Calculated properties

With PBEsol on HSE06 geometries, we obtain for a Mo interstitial defect (Mo$_\text{i}$) in baddeleyite-type HfO$_{2}$ (charge -3, spin 1/2, about C1 symmetry, nucleus: Hf with 7 O at 2.10 to 2.28 Å and 1 Mo at 2.55 Å, 2.55 Å from the atom with the most spin) (remark: hardly checked against measurements for such a metal; this charge is never the stable one; the orbital term is left out, and may be large; the isotropic part lacks core polarization) an isotropic ¹⁷⁷Hf hyperfine coupling a of 32.6 MHz and an axial ¹⁷⁷Hf hyperfine coupling b (A∥ = a + 2b) of 5.84 MHz.